Simulation summary

ordered MgIn1.5Al0.5O4 (R-3m) / DFT-PBEsol / conduction-band effective mass: 0.27 m0